Crystal  Space group  System  Method  Result
Ag7In  Pmmm  -  LAK  volume 20.0 Å³ per atom
Ni3B  I-42m  -  HSE06  density of states within about 0.4 eV of the Fermi level 0.452 states/eV per atom
HfPt7  Fm-3m  -  r²SCAN  density 20.39 g/cm³; mean distance to the nearest neighbour 2.812 Å; lattice constant a 7.953 Å; mean distance from the Hf site to its 12 nearest neighbours 2.812 Å
Pb3SnSe2Te2  P4/mmm  -0.75% uniaxial strain along [110]  PET-OMat-S (machine-learned potential)  energy relative to the unstrained cell 0.601 meV/atom; uniaxial stress, positive in tension -0.797 GPa